Computed values

[r2SCAN+rVV10] Al(NMe2)3 adsorbed on amorphous SiO2 with 4.1 OH per nm², undissociated, 0.69 molecules/nm² (remark: this method missed its lab check; one small patch, and a learned potential made the glass; counts from the monomer, though the vapour can be largely dimers; the surface is metastable, as it has a lower form; at best metastable, as a reacted form is lower in r2SCAN+rVV10): adsorption energy (negative if bound) = -1.58 eV
[HSE06-D3//r2SCAN+rVV10] GeCl4 adsorbed on Si(100)-(2×1), with one H on each dimer atom, coverage 0.85 per nm², intact (remark: not checked against measurements; at best metastable, as a reacted form is lower in r2SCAN+rVV10): adsorption energy (negative if bound) = -0.49 eV
[RPBE//rev-vdW-DF2] BHI2/Mo(110) adsorption system (remark: the same calculation in rev-vdW-DF2 missed its lab check; some starts fell apart, so it may be short-lived): adsorption energy E_ads (negative = bound) = -0.33 eV, E_form (ref. HI(g), BH3(g), H2(g)) = -1.48 eV
[r2SCAN+rVV10//rev-vdW-DF2] CH3CCN(CH3)CH3 adsorbed on NiAl(110) exposing both Al and Ni atoms (remark: the same calculation in rev-vdW-DF2 missed its lab check): adsorption energy E_ads (negative = bound) = -2.55 eV, E_form (ref. CH4(g), NH3(g), H2(g)) = 5.44 eV
[RPBE//rev-vdW-DF2] SiF3CH3 adsorbed on the Si-terminated (112) surface of tetragonal MoSi2 (remark: the same calculation in rev-vdW-DF2 missed its lab check): adsorption energy E_ads (negative = bound) = 0.11 eV, formation energy referenced to gas-phase CH4, SiH4, HF and H2 = -3.27 eV
[rev-vdW-DF2//r2SCAN+rVV10] C2H4 adsorbed on bare Ge(100), with buckled dimers (p(2×2)), coverage 0.78 per nm², intact (remark: the same calculation in r2SCAN+rVV10 missed its lab check): adsorption energy (negative if bound) = -1.04 eV
[optB88-vdW//rev-vdW-DF2] RuCp2 adsorbed on Al-terminated RuAl(100) precovered with 14.9 Al per nm², cell cross-section 1.61 nm^2 (remark: the same calculation in rev-vdW-DF2 missed its lab check on clean surfaces; the layer is metastable): adsorption energy E_ads (negative = bound) = -0.85 eV
[vdW-DF2] benzotriazole adsorbed on bare Ru(0001), undissociated, 0.99 molecules/nm² (remark: the same calculation in r2SCAN+rVV10 missed its lab check): adsorption energy (negative if bound) = -0.61 eV
[r2SCAN+rVV10] NF3 on clean NiSi(010) (Pnma setting, b the shortest axis), undissociated, 0.89 molecules/nm² (remark: not checked against measurements; the thin slab distorts; the surface is metastable, as it has a lower form; at best metastable, as a reacted form is lower in r2SCAN+rVV10): adsorption energy (negative if bound) = -0.45 eV
[RPBE-D3//r2SCAN+rVV10] clean anatase TiO2(101) with adsorbed CH3F, undissociated, 0.86 molecules/nm² (remark: not checked against measurements): adsorption energy (negative if bound) = -0.43 eV
[r2SCAN+rVV10] acetic acid adsorbed on bare α-MoO3(010), undissociated, 0.77 molecules/nm²: adsorption energy (negative if bound) = -0.56 eV
[HSE06-D3//r2SCAN+rVV10] EtCOOH adsorbed on amorphous HfO2 with 6.7 OH per nm², undissociated, 0.84 molecules/nm² (remark: not checked against measurements; one small patch, and a learned potential made the glass): adsorption energy (negative if bound) = -1.48 eV
[r2SCAN+rVV10] (3-dimethylaminopropyl)dimethylindium adsorbed on bare wurtzite ZnO(10-10), undissociated, 0.75 molecules/nm² (remark: not checked against measurements; partly dissociated, with a bond stretched by over 18%): adsorption energy (negative if bound) = -2.41 eV
[optB88-vdW//rev-vdW-DF2] CH3CH2CH3 adsorbed on Hf/N-terminated HfN(100) (remark: the same calculation in rev-vdW-DF2 missed its lab check; the program warned about an electronic state): adsorption energy E_ads (negative = bound) = -0.48 eV, formation energy (reference species: CH4(g), H2(g)) = 0.85 eV
[RPBE//rev-vdW-DF2] Ir(acac)(CO)2 adsorbed on Ir(111) precovered with 5.6 CO per nm², 1.61 nm² cell, acac: acetylacetonate (remark: the same calculation in rev-vdW-DF2 missed its lab check on clean surfaces): adsorption energy E_ads (negative = bound) = 0.36 eV, adsorption energy penalty vs. the clean surface (positive = weaker binding) = 1.33 eV
[rev-vdW-DF2] AlH2Cl adsorbed on RhAl(110) exposing both Al and Rh atoms (remark: this method missed its lab check): adsorption energy E_ads (negative = bound) = -3.14 eV, reaction energy of formation from solid aluminum, gaseous HCl and gaseous H2 = -3.32 eV
[RPBE-D3//r2SCAN+rVV10] MeSO3H adsorbed on β-Si3N4(0001) with 6.0 NH2 and 6.0 NH per nm², undissociated, 0.67 molecules/nm² (remark: not checked against measurements; at best metastable, as a reacted form is lower in r2SCAN+rVV10): adsorption energy (negative if bound) = -0.54 eV
[vdW-DF2] atomic Cl adsorbed on W(110), with half a layer of O in threefold hollows (2×1), areal density of adsorbates: 0.88 nm⁻² (remark: not checked against measurements): adsorption energy (negative if bound) = -3.20 eV, adsorption energy using one-half the total energy of free Cl2 as the zero = -2.07 eV
[HSE06-D3//r2SCAN+rVV10] C2H4 over fluorinated β-Ga2O3(010) bearing F at 2.9 nm⁻² in terminal and 8.7 nm⁻² in bridging sites, undissociated, 0.73 molecules/nm² (remark: not checked against measurements; the surface is metastable, as it has a lower form; a bond of the surface opens): adsorption energy (negative if bound) = -0.74 eV
[RPBE] atomic H adsorbed on Co(0001), with a full layer of H in fcc hollows, areal density of adsorbates: 1.19 nm⁻² (remark: not checked against measurements): adsorption energy (negative if bound) = -1.87 eV, adsorption energy using one-half the total energy of free H2 as the zero = 0.42 eV
[rev-vdW-DF2//r2SCAN+rVV10] W(CO)6 adsorbed on Si0.5Ge0.5(100)-(2×1), with one Cl on each dimer atom, coverage 0.82 per nm², intact (remark: not checked against measurements; one random arrangement of the alloy): adsorption energy (negative if bound) = -0.32 eV
[ωB97M-V//r2SCAN+rVV10] hydroxylated α-Al2O3(0001) (15.3 bridging OH per nm²) with adsorbed NbCl5, undissociated, 0.73 molecules/nm² (remark: not checked against measurements; a bond of the surface opens): adsorption energy (negative if bound) = -1.26 eV
[rev-vdW-DF2//r2SCAN+rVV10] GeH4 adsorbate on 4H-SiC(0001) with a complete Si–OH termination layer, undissociated, 1.02 molecules/nm² (remark: not checked against measurements; an idealized termination): adsorption energy (negative if bound) = -0.18 eV
[RPA+rSE@PBEsol//r2SCAN+rVV10] acetic acid adsorbed on a free monolayer of MoS2, coverage 0.72 per nm², intact (remark: not checked against measurements): adsorption energy (negative if bound) = -0.30 eV
[HSE06-D3//r2SCAN+rVV10] atomic H adsorbed on bare monoclinic ZrO2(001), areal density of adsorbates: 0.93 nm⁻² (remark: not checked against measurements; the surface is metastable, as it has a lower form): adsorption energy (negative if bound) = -1.73 eV, adsorption energy using one-half the total energy of free H2 as the zero = 0.53 eV